reaction CF$_3$CH=CF$_2$(g) + e⁻ → CF$_3$CHCF⁻(g) + F(g), parent molecule: 1,1,3,3,3-pentafluoropropene; CCSD(T)//ωB97X-D3(BJ) (remark: not checked against measurements); thermochemical threshold energy at 0 K 3.08 eV
gas-phase dissociative ionization e⁻ + Mo(O)MeCl → Mo(O)Me + Cl⁺ + 2 e⁻; B2GP-PLYP-D3(BJ)//ωB97X-D3(BJ) (remark: not checked against measurements); thermochemical threshold energy at 0 K 17.59 eV
dissociative electron attachment to gas-phase C$_2$H$_4$ yielding H⁻ and C$_2$H$_3$, parent molecule: ethylene; B2GP-PLYP-D3(BJ)//ωB97X-D3(BJ) (remark: not checked against measurements); thermochemical threshold energy at 0 K 4.13 eV
gas-phase electron-impact dissociative ionization e + MoO$_2$Br → MoOBr⁺ + O + 2e; PBE0-D3(BJ)//ωB97X-D3(BJ) (remark: not checked against measurements); thermochemical threshold energy at 0 K 14.23 eV